Computed values

Task: estimate the r²SCAN+rVV10 result for the band of the O-H stretch of hydrogen-bonded OH bonded to Si (the 2nd highest in wavenumber of 3 such; one mode per cell) at the reacting site after the step O-H* + SiMe3(NEt2) → O-SiMe2(NEt2)* + CH4 on amorphous SiO2 with a surface OH density of 4.1 nm⁻² (cell area 1.5 nm²) (remark: such values missed their lab check in r2SCAN+rVV10; one small patch, and a learned potential made the glass; the product may have lower forms; rough for a hydrogen-bonded group).
Answer: 0→1 transition wavenumber (Morse oscillator estimate) 3116 cm-1